Task: estimate the DFT-HSE06 result for a nearest-neighbor B_Si–Cu_i pair in α-quartz silicon dioxide (P3221, no. 154) (μ_tot(q = -1) = 1 μB, μ_tot(q = -2) = 0 μB, q = -1 in a metastable atomic configuration) (remark: it has rearranged away from the named sites; one charge is never the lowest (negative U); such barriers missed their lab check, and real ones can be far lower).
Answer: height of the crossing point above the initial-state minimum in the configuration coordinate diagram, electron capture at q = -1 1.19 eV and Marcus activation energy for electron capture by the defect in charge state -1 0.82 eV

Task: estimate the r2SCAN+rVV10 result for a C atom (bonded to 3 H and C; one of 4 alike) of intact adsorbed Hf(NEtMe)4 on pristine p(2×2)-reconstructed Si(100) with buckled dimers (coverage = 0.42/nm2).
Answer: C-H bond distance 1.09 angstrom, carbon–carbon bond length 1.53 angstrom and vertical distance above the highest heavy atom of the adsorbate-free surface 4.9 angstrom

Q: What does r2SCAN on r2SCAN+rVV10 geometries give for a Co atom (bonded to 5 C and Co; one of 2 alike) of intact adsorbed dicobalt hexacarbonyl tert-butylacetylene on surface-hydroxylated m-HfO2(-111) (2.3 OH_t and 2.3 OH_br per nm²) (coverage = 0.76/nm2)?
A: The Bader atomic charge q(Co) in the electronic ground state is 0.56 e.

Q: What does rev-vdW-DF2 give for an ordered monolayer of the amine C12H27N (R-NH2 → RNH2*, R = dodecyl) on clean θ-TaN(0001) (Ta-terminated) (3.84 molecules/nm², 2 per cell) (remark: not checked against measurements)?
A: The φ (uncoated substrate) is 5.30 eV.

Q: What does DFT-r2SCAN give for a nearest-neighbor N_O–S_O pair in beta-gallium(III) oxide (charge +1, on the O site with 3 Ga at 1.84 to 1.94 Å, atom: N with 1 S at 1.73 Å and 3 Ga at 1.96 to 2.06 Å, part of the defect)?
A: The ground-state q_Bader(N) is -1.35 e.

Task: estimate the HSE06+D3(BJ) result for a V_S–N complex near the a-Al2O3/1L-MoS2 interface (d = 1.5 Å from interface 1 into ML MoS2) (remark: one site in one model; not checked against measurements).
Answer: passivation reaction energy (exothermic negative), exchanging atoms with N2 gas molecules, Fermi level at mid-gap of monolayer MoS2 -1.20 eV and passivation reaction energy (negative if exothermic) from NH3, releasing 3/2 H2 (Fermi level at mid-gap of monolayer MoS2) -0.09 eV

Task: estimate the LAK on r2SCAN geometries result for an In atom (bonded to 5 O; 3.27 Å from the defect) at an O vacancy with one H 2.7 Å away (charge -1; as H on metal; the missing O was bonded to 1 In and 3 Zn; the metals nearest to the vacant site are In at 1.4 Å, Zn at 2.2 Å, Zn at 2.4 Å, Zn at 3.0 Å and In at 3.2 Å) in amorphous InGaZnO4 (remark: such values missed their lab check, which had only other elements; a learned potential made the glass; metals trap two of the electrons, and in HSE06 such forms are almost never as stable as charge +1; includes a lasting rearrangement of the glass).
Answer: ¹¹⁵In NMR quadrupolar coupling parameter C_Q -188 MHz

Task: estimate the HSE06 ΔSCF on r2SCAN+rVV10 geometries result for an N atom (in C4H12N2Zr; bonded to 2 C and Zr; accepting an H bond from O) of the adsorbed product of the step O-H* + O-Zr(NMe2)3* → (O)2Zr(NMe2)2* + HNMe2 (earlier: Zr(NMe2)4 binds at O-H and loses NMe2 as HNMe2) on ZrO2(-111) (monoclinic, hydroxylated, bridging OH at 4.5 nm⁻²) (coverage = 0.75/nm2) (remark: not checked against measurements; the product may have lower forms).
Answer: N 1s BE shift vs. N bonded to 2 C and Zr in TDMAZ vapor -0.54 eV

Q: What does ωB97M-V//r2SCAN+rVV10 give for the etch step (*Cl)2(*O)TiCl2 → the surface without it + TiCl4(g) (TiCl4 leaving; once the site has reacted with 4 HCl) on unmodified anatase TiO2(001) (in-plane supercell area: 1.28 nm2) (remark: not checked against measurements; other bonds change too; the surface is metastable, as it has a lower form)?
A: The net reaction energy after product desorption is 2.13 eV and the reaction energy of the product desorption step is 1.02 eV.

Q: What does TASK on r2SCAN+rVV10 geometries give for a shorted capacitor of tetragonal (P4mm) PbZr0.5Ti0.5O3 (001) between Pd(001) electrodes (17 cation planes thick, ending in PbO, ordered alloy, fcc Pd strained to fit the film, single domain) (remark: the same calculation in r2SCAN+rVV10 missed its lab check; an interface reacted; includes any change in the interface's bonding)?
A: The electron barrier with polarization pointing away from the electrode minus that with it pointing toward the electrode is -0.25 eV.

Q: What does DFT-r2SCAN give for Pd diffusion along the (10-11)[1-210] symmetric tilt grain boundary in hcp Ru (remark: this method missed its lab check)?
A: The vacancy-mediated migration barrier of substitutional Pd on Ru sites along [1-210], as an Pd–vacancy pair is 2.06 eV and the vacancy-mediated migration barrier of substitutional Pd on Ru sites along [10-1-2], as an Pd–vacancy pair is 2.67 eV.

Q: What does DFT-r2SCAN give for interstitial Ar in rutile GeO2 (P42/mnm) (remark: the guest may have taken a host atom's site)?
A: The net atomic charge of Ar from Bader analysis, defect charge state +2 is 0.00 e.

Task: estimate the optB88-vdW//rev-vdW-DF2 result for the reaction MoO2I2* → MoO2I* + I* on Mo(321) precovered with 5.4 I per nm² (1.11 nm² cell) (remark: the same calculation in rev-vdW-DF2 missed its lab check on clean surfaces' barriers; the saddle has no imaginary mode on a rigid slab; the layer rearranges into a higher form than its reference, and a lower one may exist).
Answer: transition-state energy referenced to the vapor-phase reactant -2.39 eV and ΔΔE_TS (covered − clean, each vs. gas phase) 4.31 eV

Task: estimate the DFT-PBEsol result for Co_5 on β-Si3N4(10-10) (4.5 NH2 nm⁻² and 4.5 NH nm⁻²) (non-reacted adsorption configuration) (remark: the same calculation in r2SCAN+rVV10 missed its lab check; may include a change of the surface itself; rests on an intact structure that is metastable against reacting with the surface; the flat form isn't level).
Answer: E(heaped or upright) − E(flat-lying) -1.40 eV

Q: What does HISS give for vanadium (V, which isn't a vacancy) on Hf's site in HfSiO4 (I41/amd) (net spin 1 μB at charge 0 and 2 μB at charge -1)?
A: The configuration coordinate displacement ΔQ for the 0/-1 transition is 2.54 amu^½ Å and the maximum atomic displacement between charge states 0 and -1 is 0.34 angstrom.

Task: estimate the DFT-HSE06 result for a nearest-neighbor Ge_Al–Hf_Al pair in α-aluminum oxide (R-3c, no. 167) (charge +1, spin 1/2, about C3 symmetry, nucleus: Al with 6 O at 1.83 to 1.98 Å, 3.4 Å from the atom with the most spin, mean of 3 alike) (remark: this charge is never the stable one; the isotropic part lacks core polarization).
Answer: aluminum-27 A-tensor principal value closest to zero 4.17 MHz, aluminum-27 A-tensor principal value ranked second by magnitude 4.33 MHz and largest-magnitude principal component of A(²⁷Al) 6.35 MHz

Task: estimate the DFT-r2SCAN result for Zn/Ti co-substituted AlN in the layered hexagonal phase, kept flat, with cation-site fractions of 16.7% and 16.7%, respectively (ε_xx = ε_yy = -1% referred to the wurtzite phase's (0001) plane, one SQS realization, Al32Zn8Ti8N48) (remark: not checked against measurements).
Answer: cell length a 3.136 angstrom and c lattice parameter 4.594 angstrom

Q: What does rev-vdW-DF2 give for CH3O* → CH3* + O* on D0₂₃-ZrAl3(110), Al-terminated?
A: The carbon-oxygen distance in the activated complex (bond being broken) is 2.11 angstrom, the magnitude of the TS imaginary frequency with the slab atoms held fixed is 428 1/cm, the Bader charge on the adsorbate in the transition state (net) is -1.41 e and the zero-point energy contribution to the forward activation barrier is -0.14 eV.

Q: What does HSE06 on r2SCAN+rVV10 geometries give for perovskite BaTiO3 with 4 La for Ba and 4 Ga for Ti in 8 formula units (one quasi-random cell, stress-free) (remark: not checked against measurements)?
A: The energy measured from the phase-separated perovskites 0.5 BaTiO3 + 0.5 LaGaO3 is 59.6 meV per formula unit.

Task: estimate the DFT-r2SCAN result for a nearest-neighbor Mg_In–Ti_In pair in bixbyite indium(III) oxide (Ia-3, no. 206) (0 charge state, at the In site coordinated by 6 O (2.18 Å) and the one coordinated by 6 O (2.13–2.23 Å)).
Answer: Bader charge of one O atom 1.3 Å from the defect center -1.32 e, Bader charge of one O atom 1.4 Å from the defect center -1.26 e, Bader charge of one O atom 2.5 Å from the defect center -1.33 e, Bader charge of one O atom 2.7 Å from the defect center -1.26 e, average net Bader charge of 2 oxygen atoms at a distance of 2.8 Å from the defect centre -1.31 e and Bader charge of one In atom 2.8 Å from the defect center 1.93 e

Q: What does LAK ΔSCF on r2SCAN geometries give for a Ga atom (neighbours O at 1.81, 1.84, 1.87 and 1.88 Å; nearest metal Zn at 2.68 Å) in amorphous Ga-Zn mixed oxide with a molar Ga-to-Zn ratio of 1:2 (quenched, defect-free, sample ID 6) (remark: not checked against measurements; a learned potential made the glass)?
A: The Ga 2p BE shift vs. mean Ga BE of the defect-free film is 0.14 eV.

Q: What does HSE06 ΔSCF give for an O atom (bonded to 1 Si at 1.59 Å and 1 Ga at 1.81 Å with an angle of 125°; 4.3 Å from the defect's centre; 1.0 Å into the amorphous SiO2 from the interface at the Ga face (0001) of GaN) at an N vacancy with added O (charge -1; 1.4 Å into the GaN from the interface at the Ga face (0001) of GaN) in a stack of SiO2 on the polar planes of GaN (remark: atoms' shifts narrowly missed their lab check; one small model of the interface)?
A: The change in the same atom's O 1s binding energy on introducing the defect is -1.44 eV.

Task: estimate the LAK on r2SCAN geometries result for an O atom (bonded to 1 In, 1 Ga and 1 Zn at 1.80 to 2.09 Å) in amorphous In-Ga-Zn oxide (In:Ga:Zn = 1:1:4) (defect-free, quenched sample 5) (remark: such values missed their lab check; a learned potential made the glass).
Answer: C_Q(¹⁷O) 3.18 MHz

Task: estimate the r2SCAN+rVV10//rev-vdW-DF2 result for the cyclo[CH2CH2CH2CH2CHCH]* → cyclo[CH2CH2CH2CHCHCH]* + H* step on tetragonal MoSi2(110) (Mo/Si termination) (remark: not checked against measurements).
Answer: reaction energy for separately adsorbed reactants and products 0.49 eV

Q: What does r2SCAN+rVV10 give for substitutional defect Co_Hf in an unsupported 1T-HfSe2 sheet one monolayer thick?
A: The thermodynamically stable charge state with the Fermi level at mid-gap is -1 e.

Task: estimate the HISS result for P on In's site near the interface of Al2O3 on In-terminated InP(001) (0.4 Å into the InP from interface 1, the upper cation-terminated (001) face of InP against Al2O3, at a site bonded to 3 O + 2 P, Fermi level at the VBM of InP, against black P and tetragonal In) (remark: one site in one model; a hybrid's energy for a metal is a doubtful reference; not checked against measurements).
Answer: formation energy for a defect charge of +1 1.27 eV, formation energy for a defect charge of -1 4.22 eV and formation energy for a defect charge of -2 6.07 eV

Task: estimate the HSE06 on r2SCAN geometries result for an O atom (bonded to 1 In, 1 Ga and 1 Zn; 3.75 Å from the defect) at an O vacancy (charge +2; the missing O was bonded to 2 Ga and 1 Zn; nearest metals Ga at 1.9 Å, Zn at 2.1 Å, Ga at 2.6 Å, Ga at 3.2 Å and Zn at 3.3 Å) in amorphous InGaZnO_x (In/Ga/Zn molar ratio 1/3/2) (remark: such values missed their lab check; a learned potential made the glass).
Answer: C_Q(¹⁷O) 3.74 MHz

Task: estimate the DFT-PBEsol result for Mn diffusion along the Σ9 (111)/(-1-15)[1-10] asymmetric tilt grain boundary in fcc Cu (remark: the same calculation in r2SCAN missed its lab check).
Answer: energy of Mn in the substitutional position above its ground-state configuration there 0.00 eV

Task: estimate the HSE06+D3(BJ) result for an O vacancy with added H and OH near the interface of amorphous SiO2 on monolayer MoS2 (1.8 Å into the a-SiO2 from interface 1) (remark: one site in one model).
Answer: net magnetic moment (spin only) in charge state 0 0.00 μB

Q: What does rev-vdW-DF2 with HSE06 band edges give for Rh_Zn in cubic zinc sulphide (chemical potentials referenced to the elemental phases) (remark: not checked against measurements)?
A: The formation energy for E_F in the middle of the band gap is 2.87 eV and the equilibrium charge state for a mid-gap Fermi level is 0.00 e.

Q: What does r2SCAN+rVV10//rev-vdW-DF2 give for the reaction SiH3CH3* → CH3* + SiH3* on Si-terminated C54-TiSi2(111) precovered with 17.6 Ti per nm² (1.36 nm² cell) (remark: the same calculation in rev-vdW-DF2 missed its lab check on clean surfaces' barriers; the program warned about an electronic state; an adsorbed state may be short-lived; it may split as it lands; the barrier may be far too high, as the path may not begin at the reactant's lowest pose; the path may rise further; only an estimate, as no saddle converged; further bonds break past the saddle)?
A: The forward barrier E_a,fwd, referenced to the adsorbed reactant is 1.81 eV.

Task: estimate the r2SCAN on HSE06 geometries result for Ge on C's site next to interstitial C in C (Fd-3m) (charge -1, spin 1/2, about Cs symmetry).
Answer: total spin-up minus spin-down population of the C atoms 1.00 electrons and total spin-up minus spin-down population of the Ge atoms 0.00 electrons